In4GaP4As in I-4m2, at 1 GPa by DFT-r2SCAN (remark: without LO-TO splitting) => top zone-centre optical mode 346 cm-1
Al3 Pd1 Zr2 in R$\bar{3}$m, rhombohedral by DFT-PBEsol => E$_f$ -0.71 eV atom⁻¹